First-principles data

We ran PET-OMAD-S (machine-learned potential) on Y<sub>4</sub>SnBiS<sub>2</sub> [P2/m, No. 10] and found that its bulk modulus K is 75 GPa. We ran DFT (PBEsol) on Ta7Ge [Pm-3] (on the lattice of V7Ge) and found that its VRH Poisson's ratio is 0.352, its longitudinal wave speed c<sub>L</sub> in a polycrystal is 6.126 km/s, its speed of sound (shear waves, polycrystal) is 2.927 km/s and its Θ<sub>D</sub> (elastic) is 416.4 K. When Pb<sub>3</sub>SnHf<sub>2</sub>O<sub>9</sub> [P4/mmm, No. 123] (1.5 GPa) is calculated with DFT (PBEsol), the average volume per atom is 14 Å^3/atom. We ran HSE12s on Co<sub>3</sub>Pd<sub>2</sub>Pt<sub>3</sub> [P3m1, No. 156] and found that its theoretical energy gap is 0.0 eV. When RhAgNiAl5 [P3m1] is calculated with mBEEF, the average volume per atom is 15 Å^3/atom. We ran MACE-MPA-0 (machine-learned potential) on Co<sub>4</sub>FePtNi<sub>12</sub> [P-1, No. 2] (under uniaxial strain of +2% in the [100] direction) and found that its strain-induced change in total energy is 3.768 meV/atom and its stress along the uniaxial loading direction (positive for tension) is 5.317 GPa. We ran MACE-MPA-0 (machine-learned potential) on Ge5Si5C4 [R3m] and found that its bulk modulus K is 103 GPa. We ran r2SCAN meta-GGA on NiTe (nickel(II) telluride) [I4/m, No. 87] and found that its lattice parameter along the a axis is 9.201 angstrom, its c-axis lattice parameter is 3.783 angstrom, its theoretical density is 7.727 g/cm3 and its nearest-neighbor distance averaged over all atoms is 2.548 angstrom. In the lab, NiTe (NiAs type, P63/mmc) shows a density of 8.5 g/cm³ (X-ray density, X-ray powder diffraction). When Fe<sub>3</sub>Co<sub>3</sub>Pt<sub>2</sub> [Fmmm, No. 69] (-1.5% (010) biaxial strain) is calculated with SevenNet-l3i5 (machine-learned potential), the average volume per atom is 12 Å^3/atom. We ran DFT (PBEsol) on HgSe (mercury selenide) [P3<sub>2</sub>21, No. 154] (remark: doubtful: two programs disagree under PBEsol) and found that its hole effective mass (harmonic mean over directions) is 4.064 m_e. In experiments on HgSe (zinc blende, F-43m), the hole mass is 0.78 m_e. We ran optB88-vdW on MoCu [Pnma, No. 62] (remark: doubtful: it includes the strain energy of another functional's geometry) and found that its ΔE relative to Pmma is 10.69 meV/atom. When AuPS<sub>2</sub> [Pm, No. 6] is calculated with r²SCAN+D3(BJ) (remark: doubtful), the hole effective mass (harmonic mean over directions) is 0.820 m_e. We ran r²SCAN+D3(BJ) on Hf<sub>2</sub>Sn<sub>3</sub>Se<sub>10</sub> [P-3m1, No. 164] and found that its ΔH<sub>f</sub> is -0.9 eV/atom. We ran r2SCAN meta-GGA on Sc<sub>2</sub>Cr<sub>2</sub>CSi<sub>2</sub> [C2/m, No. 12] (16 GPa) and found that its lattice parameter along the a axis is 10.05 angstrom, its b lattice parameter is 3.372 angstrom, its c-axis lattice parameter is 6.504 angstrom, its theoretical density is 4.769 g/cm3, its nearest-neighbor distance averaged over all atoms is 2.107 angstrom and its shortest Cr–neighbor distance in the first coordination shell is 1.840 angstrom. We ran r2SCAN meta-GGA on Co<sub>6</sub>VSi<sub>4</sub> [P-6m2, No. 187] (remark: doubtful) and found that its electronic DOS in a window of about ±0.4 eV centered on the Fermi energy is 0.753 states/eV per atom, its spin polarization ratio near the Fermi energy is -22.47 % and its largest single-site spin moment (m<sub>max</sub>) is 0.927 μ_B. We ran r2SCAN meta-GGA on Mg<sub>3</sub>Ni<sub>2</sub>In<sub>2</sub> [R-3m, No. 166] and found that its bulk modulus K is 75 GPa. When Ca<sub>2</sub>ScAuS<sub>6</sub> [Fm-3m, No. 225] (keeping the Ba<sub>2</sub>ScAuS<sub>6</sub> lattice) is calculated with BEEF-vdW, the electronic DOS in a window of about ±0.2 eV centered on the Fermi energy is 0.694 states/eV per atom. We ran rev-vdW-DF2 on SeOH<sub>2</sub> [Pca2<sub>1</sub>, No. 29] and found that its ΔH<sub>f</sub> is -0.4 eV/atom. We ran DFT (PBEsol) on K<sub>2</sub>Te<sub>5</sub> [C2/m, No. 12] and found that its ΔH<sub>f</sub> is -0.5 eV/atom. When Co5Ga6 [Immm] (+2% uniaxial strain along [100]) is calculated with r2SCAN meta-GGA, the theoretical energy gap is 0.0 eV. We ran r2SCAN meta-GGA on CoPd<sub>4</sub> [I4/m, No. 87] (magnetic ordering: ferromagnetic) and found that its theoretical energy gap is 0.0 eV. We ran DFT (PBEsol) on Ti<sub>2</sub>Cu<sub>3</sub> [I4/mmm, No. 139] (+0.75% [001]/[100] shear strain) and found that its electronic DOS in a window of about ±0.2 eV centered on the Fermi energy is 0.918 states/eV per atom, its spin polarization ratio near the Fermi energy is -3.77 %, its largest single-site spin moment (m<sub>max</sub>) is 0.262 μ_B, its strain-induced change in total energy is 0.183 meV/atom and its stress in shear is 0.578 GPa. When Rb<sub>2</sub>KCu<sub>3</sub>Bi<sub>2</sub> [R-3m, No. 166] is calculated with DFT (PBEsol), the average volume per atom is 30 Å^3/atom. When KLuFeCl<sub>6</sub> [P312, No. 149] is calculated with CAM-B3LYP, the magnetic moment per atom is 0.4 μB per atom. We ran WC on LiAg<sub>2</sub>TaSe<sub>4</sub> [P-42m, No. 111] and found that its theoretical energy gap is 1.4 eV. We ran r²SCAN+D3(BJ) on C16H22Br6F2N2Si [P-1] and found that its average volume per atom is 12 Å^3/atom. When SrCa<sub>2</sub>CuSi<sub>2</sub>O<sub>8</sub> [P-3m1, No. 164] is calculated with MACE-MPA-0 (machine-learned potential) (remark: without LO-TO splitting), the ω<sub>max</sub>(Γ) is 986 1/cm. We ran PET-MAD-S 1.6 (machine-learned potential) on NaAgIn<sub>2</sub>Se<sub>4</sub> [Fmm2, No. 42] and found that its relative energy E<sub>rel</sub> (reference: I-4 ordering) is 13.12 meV/atom. We ran OFR2 on Ti<sub>5</sub>Mn<sub>4</sub>Co [P4/mmm, No. 123] and found that its electronic DOS in a window of about ±0.2 eV centered on the Fermi energy is 0.967 states/eV per atom. When MnFe<sub>2</sub>PdCo<sub>2</sub> [P4mm, No. 99] is calculated with MACE-MPA-0 (machine-learned potential), the isotropic shear modulus μ (Hill approximation) is 69.02 GPa, the Young's modulus E in the Hill approximation is 182.8 GPa, the c<sub>11</sub> is 238.5 GPa, the c<sub>12</sub> is 116.3 GPa, the c<sub>13</sub> is 161.1 GPa and the c<sub>33</sub> is 210.3 GPa. When HfZr<sub>4</sub>Ag [P4/mmm, No. 123] is calculated with r2SCAN meta-GGA, the average volume per atom is 22 Å^3/atom. We ran MACE-MPA-0+D3(BJ) (machine-learned potential) on GeBiTe<sub>3</sub> [P-31m, No. 162] (remark: without LO-TO splitting) and found that its ω<sub>max</sub>(Γ) is 266 1/cm.